Crystal, Space group, System, Method, Remark, Result
ZrCaTeO₆, "P-31c, #163", free holes, HSE06 + spin-orbit coupling, "The holes are so heavy that they may hop rather than move in bands, which the calculation assumes", 300 K Seebeck coefficient when doped to 1e+18 carriers per cubic centimeter 819 μV K⁻¹; 300 K Seebeck coefficient when doped to 1e+19 carriers per cubic centimeter 621 μV K⁻¹; 300 K Seebeck coefficient when doped to 1e+20 carriers per cubic centimeter 422 μV K⁻¹; 300 K Seebeck coefficient when doped to 1e+21 carriers per cubic centimeter 224 μV K⁻¹
Sn3O4, P21/c, holes, HSE06 + spin-orbit coupling, -, 300 K Seebeck coefficient when doped to 1e+18 carriers per cubic centimeter 664 μV K⁻¹; 300 K Seebeck coefficient when doped to 1e+19 carriers per cubic centimeter 466 μV K⁻¹; 300 K Seebeck coefficient when doped to 1e+20 carriers per cubic centimeter 269 μV K⁻¹; 300 K Seebeck coefficient when doped to 1e+21 carriers per cubic centimeter 90 μV K⁻¹
C₄H₈Li₂O₈, "P-1, #2", free holes, r2SCAN + spin-orbit coupling, -, 300 K Seebeck coefficient when doped to 1e+18 carriers per cubic centimeter 749 μV K⁻¹; 300 K Seebeck coefficient when doped to 1e+19 carriers per cubic centimeter 551 μV K⁻¹; 300 K Seebeck coefficient when doped to 1e+20 carriers per cubic centimeter 352 μV K⁻¹; 300 K Seebeck coefficient when doped to 1e+21 carriers per cubic centimeter 146 μV K⁻¹
scheelite-type VYO₄, -, free holes, HSE06 + spin-orbit coupling, -, 300 K Seebeck coefficient when doped to 1e+18 carriers per cubic centimeter 726 μV K⁻¹; 300 K Seebeck coefficient when doped to 1e+19 carriers per cubic centimeter 528 μV K⁻¹; 300 K Seebeck coefficient when doped to 1e+20 carriers per cubic centimeter 332 μV K⁻¹; 300 K Seebeck coefficient when doped to 1e+21 carriers per cubic centimeter 154 μV K⁻¹
AgF, Pm-3m, holes, r2SCAN + spin-orbit coupling, "The undoped crystal's own electrons and holes change the coefficient by 10 μV/K or more up to 10²¹ per cm³ at 300 K, up to 10²¹ at 600 K and up to 10²¹ at 900 K, and the second set's often at heavier doping and lower temperature too. Those values, of which some even have their sign reversed, hang on the overlap, and on giving electrons and holes the same relaxation time. r2SCAN can close a real gap. HSE06 gives these bands a gap of 1.18 eV", 300 K Seebeck coefficient when doped to 1e+18 carriers per cubic centimeter -22 μV K⁻¹; 300 K Seebeck coefficient when doped to 1e+19 carriers per cubic centimeter -18 μV K⁻¹; 300 K Seebeck coefficient when doped to 1e+20 carriers per cubic centimeter 29 μV K⁻¹; 300 K Seebeck coefficient when doped to 1e+21 carriers per cubic centimeter 135 μV K⁻¹
β-Ca₃N₂, -, electrons as charge carriers, r2SCAN + spin-orbit coupling, -, 300 K Seebeck coefficient when doped to 1e+18 carriers per cubic centimeter -340 μV K⁻¹; 300 K Seebeck coefficient when doped to 1e+19 carriers per cubic centimeter -158 μV K⁻¹; 300 K Seebeck coefficient when doped to 1e+20 carriers per cubic centimeter -45 μV K⁻¹
AgXe₂F₁₀P, "I4/mcm, #140", free holes, HSE06 + spin-orbit coupling, -, 300 K Seebeck coefficient when doped to 1e+18 carriers per cubic centimeter 618 μV K⁻¹; 300 K Seebeck coefficient when doped to 1e+19 carriers per cubic centimeter 420 μV K⁻¹; 300 K Seebeck coefficient when doped to 1e+20 carriers per cubic centimeter 222 μV K⁻¹; 300 K Seebeck coefficient when doped to 1e+21 carriers per cubic centimeter 50 μV K⁻¹
AgInGa4Te8, C2, electrons, HSE06 + spin-orbit coupling, -, 300 K Seebeck coefficient when doped to 1e+18 carriers per cubic centimeter -309 μV K⁻¹; 300 K Seebeck coefficient when doped to 1e+19 carriers per cubic centimeter -149 μV K⁻¹; 300 K Seebeck coefficient when doped to 1e+20 carriers per cubic centimeter -50 μV K⁻¹
SiC, P63mc, holes, r2SCAN + spin-orbit coupling, -, 300 K Seebeck coefficient when doped to 1e+18 carriers per cubic centimeter 605 μV K⁻¹; 300 K Seebeck coefficient when doped to 1e+19 carriers per cubic centimeter 407 μV K⁻¹; 300 K Seebeck coefficient when doped to 1e+20 carriers per cubic centimeter 216 μV K⁻¹; 300 K Seebeck coefficient when doped to 1e+21 carriers per cubic centimeter 64 μV K⁻¹
BiNbO4, I41/a, holes, r2SCAN + spin-orbit coupling, -, 300 K Seebeck coefficient when doped to 1e+18 carriers per cubic centimeter 673 μV K⁻¹; 300 K Seebeck coefficient when doped to 1e+19 carriers per cubic centimeter 474 μV K⁻¹; 300 K Seebeck coefficient when doped to 1e+20 carriers per cubic centimeter 278 μV K⁻¹; 300 K Seebeck coefficient when doped to 1e+21 carriers per cubic centimeter 98 μV K⁻¹
GaYO₃, "C2/c, #15", free holes, r2SCAN + spin-orbit coupling, -, 300 K Seebeck coefficient when doped to 1e+18 carriers per cubic centimeter 629 μV K⁻¹; 300 K Seebeck coefficient when doped to 1e+19 carriers per cubic centimeter 432 μV K⁻¹; 300 K Seebeck coefficient when doped to 1e+20 carriers per cubic centimeter 239 μV K⁻¹; 300 K Seebeck coefficient when doped to 1e+21 carriers per cubic centimeter 83 μV K⁻¹
marcasite-type OsTe₂, -, electrons as charge carriers, r2SCAN + spin-orbit coupling, "The undoped crystal's own electrons and holes change the coefficient by 10 μV/K or more up to 10¹⁹ per cm³ at 900 K, and the second set's often at heavier doping and lower temperature too. Those values hang on the gap, and on giving electrons and holes the same relaxation time. r2SCAN usually makes a gap too narrow. HSE06 gives these bands a gap of 1.07 eV", 300 K Seebeck coefficient when doped to 1e+18 carriers per cubic centimeter -447 μV K⁻¹; 300 K Seebeck coefficient when doped to 1e+19 carriers per cubic centimeter -254 μV K⁻¹; 300 K Seebeck coefficient when doped to 1e+20 carriers per cubic centimeter -97 μV K⁻¹; 300 K Seebeck coefficient when doped to 1e+21 carriers per cubic centimeter -58 μV K⁻¹
CdC₂O₂N₂H₆I₂, "P-1, #2", free holes, HSE06 + spin-orbit coupling, -, 300 K Seebeck coefficient when doped to 1e+18 carriers per cubic centimeter 643 μV K⁻¹; 300 K Seebeck coefficient when doped to 1e+19 carriers per cubic centimeter 445 μV K⁻¹; 300 K Seebeck coefficient when doped to 1e+20 carriers per cubic centimeter 246 μV K⁻¹; 300 K Seebeck coefficient when doped to 1e+21 carriers per cubic centimeter 40 μV K⁻¹
HgCu₂GeSe₂S₂, "C2, #5", electrons as charge carriers, HSE06 + spin-orbit coupling, -, 300 K Seebeck coefficient when doped to 1e+18 carriers per cubic centimeter -216 μV K⁻¹; 300 K Seebeck coefficient when doped to 1e+19 carriers per cubic centimeter -71 μV K⁻¹; 300 K Seebeck coefficient when doped to 1e+20 carriers per cubic centimeter -33 μV K⁻¹
ScPSe₂S₂, "P-1, #2", electrons as charge carriers, r2SCAN + spin-orbit coupling, -, 300 K Seebeck coefficient when doped to 1e+18 carriers per cubic centimeter -554 μV K⁻¹; 300 K Seebeck coefficient when doped to 1e+19 carriers per cubic centimeter -356 μV K⁻¹; 300 K Seebeck coefficient when doped to 1e+20 carriers per cubic centimeter -166 μV K⁻¹; 300 K Seebeck coefficient when doped to 1e+21 carriers per cubic centimeter -32 μV K⁻¹
Sr₂BaAsN, "P4/mmm, #123", electrons as charge carriers, HSE06 + spin-orbit coupling, -, 300 K Seebeck coefficient when doped to 1e+18 carriers per cubic centimeter -305 μV K⁻¹; 300 K Seebeck coefficient when doped to 1e+19 carriers per cubic centimeter -142 μV K⁻¹; 300 K Seebeck coefficient when doped to 1e+20 carriers per cubic centimeter -60 μV K⁻¹